Computed values

According to DFT (r2SCAN), Ru_Al substitutional defect at the coincidence-site interface of RuAl(110) and cubic (3C) SiC(111) with Si termination (most stable site, antisite density one per 1.64 nm², cells matched 13:20 at the surfaces, in-plane twist 16.1°, SiC strains 0.8% and -1.3%) (remark: an idealized interface, with no sites tried inside the SiC; the host has moments that may be an artifact) has a shortest Ru-Si bond length at the antisite atom of 2.39 angstrom, a nearest-neighbour Ru-Ru distance of the antisite atom of 2.49 angstrom, a shortest Ru-Al bond length at the antisite atom of 2.89 angstrom, a Bader charge on the Ru antisite atom of -0.43 e, a Hirshfeld magnetic moment of the Ru antisite of 0.01 μB and a Voronoi volume of the Ru antisite of 13.6 Å³.